DFT results

At the r2SCAN meta-GGA level, ordered Hf0.875Ti0.125O2 (001) [#2] (2 O termination above 2 Hf, 2 O, 2 O, 2 Hf and 2 O, from the bulk band edges) shows an ionisation energy of 6.8 eV.
At the r2SCAN meta-GGA level, CaO4Y2 (111) [#227] (half a layer of Y termination above Ca, from the bulk band edges) shows an ionisation energy of 3.5 eV.
At the HSE06 hybrid DFT level, ordered SnTe0.2Se0.8 (110) [#79] (half a layer of SnTe termination above SnSe, from the bulk band edges) shows an ionisation energy of 4.4 eV.
At the r2SCAN meta-GGA level, Ba2CuO6W (001) [#139] (half a layer of Ba termination above O, from the bulk band edges) shows an ionisation energy of 3.2 eV.
At the r2SCAN meta-GGA level, CaO3Sr2 (10-11) [#164] (half a layer of Sr termination above O and Sr, from the bulk band edges) shows an ionisation energy of 3.5 eV.
At the HSE06 hybrid DFT level, Na3NbS4 (100) [#43] (S termination above half a layer of S and S, from the bulk band edges) shows an ionisation energy of 6.9 eV.
According to HSE06 hybrid DFT, Ba2O13Ti6 (001) [#12] (Ba (out of BaTi) termination above O, from the bulk band edges) has an ionisation energy of 2.6 eV.
At the r2SCAN meta-GGA level, the (10-1) surface of Sr2PtHfO6 [P21/c] (ending in 2 O over O, from the bulk band edges) shows an ionisation energy of 5.4 eV.
According to r2SCAN+rVV10, AlSe3Si (0001) [#162] (3 Se termination above Si, from the bulk band edges) has an ionisation energy of 6.0 eV.
According to HSE06 hybrid DFT, ClLaSe (101) [#62] (Cl termination above La, from the bulk band edges) has an ionisation energy of 6.0 eV.
At the HSE06 hybrid DFT level, As4Ca3In2 (110) [#58] (As termination above In, Ca and As, from the bulk band edges) shows an ionisation energy of 4.6 eV.
According to HSE06 hybrid DFT, O3TiV (0001) [#148] (V termination above 3 O, from the bulk band edges) has an ionisation energy of 3.6 eV.
According to HSE06 hybrid DFT, the (0001) surface of NiSnTeO6 [P-31c] (ending in half a plane of NiTe over 3 O, from the bulk band edges) has an ionisation energy of 7.8 eV.
According to r2SCAN+rVV10, the (11-1) surface of K3SmAs2S8 [C2/c] (ending in K over half a plane of K and 3 S, from the bulk band edges) (remark: 4f levels left out) has an ionisation energy of 4.5 eV.
At the HSE06 hybrid DFT level, the (10-10) surface of CuH [P63mc] (ending in CuH over CuH, from the bulk band edges) shows an ionisation energy of 5.0 eV.
According to HSE06 hybrid DFT, Ag2BaGeS4 (100) [#121] (2 S termination above BaAg2Ge, from the bulk band edges) has an ionisation energy of 5.6 eV.
At the HSE06 hybrid DFT level, the (001) surface of Cd2TeSe [I-42d] (ending in half a plane of Cd over TeSe, from the bulk band edges) shows an ionisation energy of 5.7 eV.
At the r2SCAN+U level, alpha-FeO4S (110) [#63] (half a layer of Fe termination above O, from the bulk band edges) shows an ionisation energy of 5.9 eV.
At the r2SCAN meta-GGA level, the (110) surface of AgPtGaO4 [Imma] (ending in half a plane of Ag over 2 O, from the bulk band edges) shows an ionisation energy of 5.4 eV.
At the r2SCAN meta-GGA level, As2Mg2Zn (10-10) [#156] (half a layer of Mg termination above MgAs, from the bulk band edges) shows an ionisation energy of 3.5 eV.
At the r2SCAN meta-GGA level, the (111) surface of Ru2CrGe [Fm-3m] (ending in half a plane of Ge over Ru, from the bulk band edges) shows an ionisation energy of 4.2 eV.
At the HSE06 hybrid DFT level, the (001) surface of C2H7GdO8S [P-1] (ending in H over H, from the bulk band edges) shows an ionisation energy of 7.9 eV.
At the HSE06 hybrid DFT level, Ag2GaInO4 (01-11) [#164] (half a layer of Ga termination above O, from the bulk band edges) shows an ionisation energy of 5.8 eV.
At the r2SCAN+rVV10 level, the (001) surface of C4H12CaO10 [P-1] (ending in half a plane of O over 2 H, from the bulk band edges) shows an ionisation energy of 7.2 eV.
At the HSE06 hybrid DFT level, BaIn2Se4 (001) [#70] (half a layer of Ba termination above Se, In2Se2, Se, Ba and Se, from the bulk band edges) shows an ionisation energy of 4.8 eV.
At the r2SCAN+rVV10 level, the (010) surface of RbAgUS3 [Cmcm] (ending in Rb over 2 S, from the bulk band edges) shows an ionisation energy of 2.5 eV.
According to r2SCAN meta-GGA, AgCoS2 (01-15) [#166] (half a layer of Ag termination above S, from the bulk band edges) has an ionisation energy of 5.3 eV.
At the HSE06 hybrid DFT level, wolframite-type MgO4W (110) [#13] (2 O termination above MgW, from the bulk band edges) shows an ionisation energy of 8.4 eV.
According to r2SCAN+rVV10, the (001) surface of BaLaBi2S6 [P21/c] (ending in Bi (out of BiS) over S, S (out of BiS), Ba, S, LaS, S, Bi, S, S, Bi, S, LaS, S, Ba and BiS, from the bulk band edges) has an ionisation energy of 4.0 eV.
At the HSE06 hybrid DFT level, Br5Sn2Tl (001) [#140] (half a layer of Tl termination above 2 Br, from the bulk band edges) shows an ionisation energy of 6.2 eV.
According to r2SCAN meta-GGA, Cu2O5S2Sc2Sr3 (103) [#139] (half a layer of Sr termination above S, from the bulk band edges) has an ionisation energy of 3.6 eV.
At the r2SCAN meta-GGA level, epsilon-O5PV (010) [#9] (half a layer of O termination above V, from the bulk band edges) shows an ionisation energy of 8.8 eV.